| formula | space group | experiment | method | remark | heat of formation [eV atom⁻¹] |
|---|---|---|---|---|---|
| orthorhombic CoCuMgO$_3$ | Pmn2$_1$ | - | r²SCAN | - | -1.53 |
| tetragonal CuTi$_3$ | P4/mmm | - | LDA | doubtful: it includes the strain energy of another functional's geometry | -0.06 |
| MgTi4Rh5 | P4/mmm | - | optB88-vdW | doubtful: it includes the strain energy of another functional's geometry | -0.79 |
| tetragonal GaPd$_9$Sn$_2$ | P4/mmm | - | PET-MAD-S 1.6 (machine-learned potential) | - | -0.49 |
| hexagonal Al$_3$RhSc$_3$Sn$_2$ | P$\bar{6}$2m | - | SevenNet-0 (machine-learned potential) | - | -0.73 |
| rhombohedral AlCo$_3$Sc$_2$ | R$\bar{3}$m | - | optB86b-vdW | doubtful: it includes the strain energy of another functional's geometry | -0.45 |
| zinc-blende aluminum arsenide | - | formation enthalpy -116.3 kJ/mol (cubic, 298 K) | SCAN | doubtful: it includes the strain energy of another functional's geometry | -0.61 |
| rhombohedral Al$_2$Co$_3$Cu$_2$ | R3m | - | N12 | doubtful: it includes the strain energy of another functional's geometry | 0.07 |
| triclinic ClIRb | P$\bar{1}$ | - | HSE | - | -1.43 |
| monoclinic HfMoN$_6$Ti$_4$ | C2/m | - | HSE | doubtful: it includes the strain energy of another functional's geometry | -1.54 |
| orthorhombic B$_2$Ir$_3$ | Fdd2 | - | MACE-MPA-0 (machine-learned potential) | - | -0.20 |
| Hg3Se2Te | P31m | - | MACE-MPA-0 (machine-learned potential) | - | -0.20 |
| orthorhombic AlCu$_3$Ti$_2$ | Cmmm | - | GGA-PBEsol | - | -0.15 |
| hexagonal BFe$_6$GeSi | P$\bar{6}$ | - | WC | - | -0.30 |
| LiNbO3-type ZnSnO3 | R3c | - | r²SCAN | - | -1.74 |
| Ca2LuSbO6 | R-3 | - | r²SCAN | - | -2.93 |
| triclinic BrF$_3$RbSb | P$\bar{1}$ | - | HSE | - | -2.27 |
| monoclinic CsLi$_2$Rb$_3$Sb$_2$ | Pm | - | LDA | doubtful: it includes the strain energy of another functional's geometry | -0.50 |
| alpha-sodium monouranate | - | formation enthalpy -1897.7 kJ/mol (α, 298.15 K, solution calorimetry) | MACE-MPA-0 (machine-learned potential) | - | -2.78 |
| monoclinic Ag$_3$Ba$_2$O$_6$Sr | C2/m | - | MACE-MPA-0 (machine-learned potential) | - | -1.56 |
| InGa3Al2P6 | C2 | - | BEEF-vdW | doubtful: it includes the strain energy of another functional's geometry | -0.46 |
| Fe5Co3Ni2 | C2/m | - | MACE-MPA-0 (machine-learned potential) | - | 0.00 |
| trigonal AgPt$_2$Te$_3$ | P$\bar{3}$m1 | - | r²SCAN+SOC | doubtful: it includes the strain energy of another functional's geometry | -0.30 |
| trigonal BiCdSb | P3m1 | - | PET-OMat-S (machine-learned potential) | - | 0.07 |
| monoclinic S$_2$SeSn$_2$Te | Pm | - | PBEsol+D3(BJ) | doubtful: it includes the strain energy of another functional's geometry | -0.36 |
| tetragonal Ge$_3$S$_8$Si | I$\bar{4}$2m | - | r²SCAN+D3(BJ) | - | -0.53 |
| HfTi2Cu3Ga3 | Amm2 | - | GGA-PBEsol | - | -0.35 |
| orthorhombic Ge$_2$Sc$_7$Te$_2$ | Imm2 | - | r²SCAN+rVV10 | - | -0.95 |
| orthorhombic NiSc$_3$Zn$_2$ | Cmmm | - | N12 | doubtful: it includes the strain energy of another functional's geometry | -0.35 |
| monoclinic Ge$_3$Pd$_3$RuSi | Pm | - | HSE | doubtful: it includes the strain energy of another functional's geometry | -0.57 |
| tetragonal MgRh$_2$W | P4/mmm | - | MS-PBEl | doubtful: it includes the strain energy of another functional's geometry | -0.34 |
| orthorhombic AlIr$_3$Rh$_3$Ti | Fmmm | - | GGA-PBEsol | - | -0.55 |